Crystal & Symmetry & Method & Wavenumber of the most intense infrared band [cm⁻¹] & Maximum IR mode intensity [km/mol] & sum of infrared (IR) band intensities [km/mol] & Highest polar LO phonon frequency [cm⁻¹] \\
\hline
Cr1 F6 Ti1 & P1̄, triclinic & r²SCAN+U and HSE06 & 512 & 1049 & 3557 & 711 \\
Sr3Al3Ge2SbO14 & P321 & DFT-r2SCAN & 708 & 2243 & 13922 & 886 \\
NdAsO4 & I41/a & DFT-r2SCAN & 784 & 1678 & 4257 & 890 \\
BaBF$_{5}$ & Pmn2$_{1}$, orthorhombic & DFT-r2SCAN & 980 & 729 & 2714 & 1245 \\
PdHg$_{2}$Rb$_{2}$Br$_{8}$ & C2/m, monoclinic & r²SCAN+rVV10 and r²SCAN & 234 & 181 & 591 & 254 \\
SrB2S4 & P21/c & DFT-r2SCAN & 585 & 682 & 2673 & 791 \\
SnCu$_{2}$CaS$_{4}$ & I-42m, tetragonal & DFT-r2SCAN & 220 & 511 & 1934 & 365 \\
2H-AgGaO2 & P63/mmc & DFT-r2SCAN & 365 & 1425 & 2289 & 687 \\